PBEsol gives the W_{Pb} defect in PbO2 in Pnma, no. 62 (site fraction 1/8) a substitution energy of -5.5 eV.
SevenNet-l3i5+D3(BJ) (machine-learned potential) predicts that the H_{O} defect (next to 4 La) in La2Sn2O7 pyrochlore (site fraction 1/28) has a substitution energy of 4.6 eV.